Calculated properties

SevenNet-0 (machine-learned potential) run on HgZnSeTe(11-20) surface [P3m1], 8.6 Å film finished: E_surf = 0.08 J m-2
r2SCAN run on Sn2AsTe [R3m], (11-20) surface, 6.1 Å film finished: E_surf = 0.36 J m-2
PBEsol run on ZrPd2O6(11-20) surface [P-31m], 5.1 Å film finished: E_surf = 1.43 J m-2
SevenNet-l3i5 (machine-learned potential) run on NbRu5Al4(110) surface [P4/mmm], 8.6 Å film finished: E_surf = 2.14 J m-2
r2SCAN run on SrIrZn2(11-20) surface [R-3m], 6.4 Å film (remark: doubtful: the cell's symmetry or starting geometry may have kept it from a lower structure) finished: E_surf = 1.16 J m-2
HSE06 run on Hf5Rh4Cu(110) surface [P4/mmm], 4.6 Å film (remark: doubtful: it includes the strain energy of another functional's geometry) finished: E_surf = 1.57 J m-2
r2SCAN run on La5NiTe2(100) surface [Pbam], 12.1 Å film finished: E_surf = 0.66 J m-2
PET-OMAD-S (machine-learned potential) run on ScAuAgGa(110) surface [F-43m], 6.9 Å film (remark: doubtful: the cells may differ in a second way, such as a distortion that only some of them made, so their differences needn't come from the stated change) finished: E_surf = 1.10 J m-2
r2SCAN run on Nb4W3(010) surface [Cm], 6.4 Å film finished: E_surf = 3.32 J m-2
PBEsol run on Sr2PbSnO6 [P21/c], (010) surface, 11.8 Å film finished: E_surf = 1.08 J m-2
r2SCAN+D3(BJ) run on α-V2O5 [Pmmn], (100) surface, 3.5 Å film finished: E_surf = 0.59 J m-2
PET-OMAD-S+D3(BJ) (machine-learned potential) run on RbKCl2(110) surface [Fm-3m], 5.4 Å film finished: E_surf = 0.36 J m-2
HISS run on V8Cr(101) surface [I4/mmm], 8.4 Å film (remark: doubtful: it includes the strain energy of another functional's geometry) finished: E_surf = 2.78 J m-2
PET-OMAD-S (machine-learned potential) run on Rh5Cu(101) surface [P4/mmm], 5.2 Å film finished: E_surf = 2.46 J m-2
BEEF-vdW run on Pd6ZnIn5(010) surface [C2/m], 13.7 Å film (remark: doubtful: it includes the strain energy of another functional's geometry) finished: E_surf = 0.70 J m-2
TM run on CdInSbS(11-20) surface [R3m], 8.8 Å film (remark: doubtful: it includes the strain energy of another functional's geometry) finished: E_surf = 0.33 J m-2
MACE-MPA-0 (machine-learned potential) run on ScSbO4(001) surface [P2_1/c], 13.2 Å film finished: E_surf = 1.28 J m-2
HISS run on CaYAgS3(100) surface [P2_1/m], 21.9 Å film (remark: doubtful: it includes the strain energy of another functional's geometry) finished: E_surf = 0.90 J m-2
HSE06 run on Zr3Se4(110) surface [C2/m], 10.4 Å film (remark: doubtful: it includes the strain energy of another functional's geometry) finished: E_surf = 0.73 J m-2
MACE-MPA-0 (machine-learned potential) run on V2Pd3(110) surface [I4/mmm], 7.6 Å film finished: E_surf = 1.87 J m-2
optB88-vdW run on BaCdO2 [Pnma], (001) surface, 6.0 Å film (remark: doubtful: it includes the strain energy of another functional's geometry) finished: E_surf = 1.16 J m-2
HSE06 run on IrTe5(010) surface [C2/m], 10.2 Å film (remark: doubtful: it includes the strain energy of another functional's geometry) finished: E_surf = 0.61 J m-2
PBEsol run on Co8Cu(001) surface [I4/mmm], 7.0 Å film finished: E_surf = 2.84 J m-2
PET-OMat-S (machine-learned potential) run on VPt8(110) surface [I4/mmm], 5.9 Å film finished: E_surf = 1.82 J m-2